| crystal | symmetry | method | result |
|---|---|---|---|
| molybdenum aluminum boride (Mo3AlB4) | Pmmm | DFT-r2SCAN | second-order elastic constant C44 157 GPa; second-order elastic constant C55 164 GPa; second-order elastic constant C66 187 GPa |
| Y6AuZn5 intermetallic | Cmmm | DFT-r2SCAN | second-order elastic constant C11 124 GPa; second-order elastic constant C12 33.6 GPa; second-order elastic constant C13 53.1 GPa; second-order elastic constant C22 126 GPa; second-order elastic constant C23 50.5 GPa; second-order elastic constant C33 104 GPa |